First-principles data

Sr₂FeTiO₆ [P4/mmm] by r2SCAN+U => theoretical density 5.32 g/cm3, ΔE vs. competing phases 3 meV per atom, electronic density of states at the Fermi level N(E_F) 0.06 per eV per atom
GeSeS [P21/c] by r2SCAN+rVV10 => theoretical density 3.61 g/cm3, ΔE vs. competing phases 15 meV per atom, atomization energy per atom 3.62 eV atom⁻¹; vs lab value: GeSeS (α): density = 4 g/cm³
Ba6SrCuSn8O24 [Cmcm] by r2SCANh => theoretical density 6.92 g/cm3, ΔE vs. competing phases 39 meV per atom
Hf₃NiSb₇ [Pnma] by r2SCAN => theoretical density 9.69 g/cm3, ΔE vs. competing phases 29 meV per atom, atomization energy per atom 4.20 eV atom⁻¹, electronic density of states at the Fermi level N(E_F) 0.27 per eV per atom
Ba₂Ge₂BN [Ama2] by r2SCAN+rVV10 => theoretical density 4.98 g/cm3, ΔE vs. competing phases 25 meV per atom, atomization energy per atom 4.89 eV atom⁻¹, electronic density of states at the Fermi level N(E_F) 0.15 per eV per atom
ordered Mg₀.₂Zn₀.₈S [Imm2] by r2SCAN => theoretical density 3.82 g/cm3, ΔE vs. competing phases 34 meV per atom, atomization energy per atom 3.32 eV atom⁻¹
ordered Li₂MgGe₀.₅Si₁.₅Te₂S₄ [P1] by r2SCAN => theoretical density 3.10 g/cm3, ΔE vs. competing phases 65 meV per atom, atomization energy per atom 3.67 eV atom⁻¹
Zr2O3(OH)2 [P21/c] by r2SCAN => theoretical density 4.95 g/cm3, ΔE vs. competing phases 33 meV per atom, atomization energy per atom 6.17 eV atom⁻¹